First-principles data

- Ta [Im-3m], randomly distributed W_Ta substitutional defects, defect-to-lattice-site ratio 6.0:100: PBEsol typical W–W nearest-neighbor distance 3.55 Å, typical nearest-neighbor distance from W to Ta 2.77 Å, typical Ta–Ta nearest-neighbor distance 2.82 Å
- RuAl [Pm-3m], randomly placed W atoms on Al sites, 6.1 per 100 lattice sites, or 12% of the Al sites: PBEsol typical W–W nearest-neighbor distance 3.85 Å, typical nearest-neighbor distance from W to Al 2.96 Å, typical nearest-neighbor distance from W to Ru 2.54 Å, typical Al–Al nearest-neighbor distance 2.96 Å, typical nearest-neighbor distance from Al to Ru 2.57 Å, typical Ru–Ru nearest-neighbor distance 2.97 Å